DFT results

InGa₃PSb₃ (R3m) | PET-OMAD-S (machine-learned potential) | softest optical mode frequency at q = 0 (negative if unstable): 45.59 cm^-1
InGa₂Al₂P₅ (R3m), on the lattice of InGa2Al2As5 | PBEsol | calculated band gap Eg: 0.79 eV
Sc₄Al₃N₇ (R-3m), -4.5% biaxial strain in the (0001) plane | PBEsol | calculated direct band gap: 1.101 eV
Ti₃NiSi₈ (Pm-3m) | SCAN | D(E) averaged from about 0.4 eV below to about 0.4 eV above EF: 0.589 states/eV per atom